First-principles data

GGA-PBEsol predicts that SiSO (I2₁2₁2₁, no. 24) has a GH of 25.54 GPa, an E_VRH of 59.89 GPa, a ν_VRH of 0.172, a longitudinal sound speed in the polycrystalline material of 5.292 km s⁻¹, a transverse elastic wave velocity in the polycrystal of 3.329 km s⁻¹ and a Debye temperature from elastic wave velocities of 414.1 K.
optB86b-vdW predicts that Zr₂TeSe (Pmc2₁, no. 26) has a volume per atom of 22.5 A^3/atom.
HSE predicts that the La₆PAs₅(010) surface (C2/m, no. 12) (film 12.9 angstroms in thickness) has an ionization energy of 3.58 eV.
HSE predicts that Zr substituting for Ti (ZrTi) in beta-Ba₂TiO₄ (sublattice concentration 1/4) has a theoretical widest gap in the density of states around EF of 5.608 eV and a theoretical electronic gap between occupied and empty levels of 5.608 eV.
revTPSS gives Pb₂CdSnSe₄ (R3m, no. 160) a mh* (harmonic average over directions) of 0.254 m₀.
r2SCAN+rVV10 gives the (110) surface of Co3CuAl2 (P4mm) (5.9 Å film) a density of states within about 0.2 eV of the Fermi energy of 0.625 states/eV per atom, a spin polarization ratio near the Fermi energy of -52.19 % and a largest atomic spin magnetic moment of 1.758 Bohr magnetons.
SG4 predicts that Sc2Pd8Te (P4/mmm) has a density of states within about 0.4 eV of the Fermi energy of 0.314 states/eV per atom.
HSE predicts that CaIn₂Te₄ (I422, no. 97) has a volume per atom of 34.3 A^3/atom.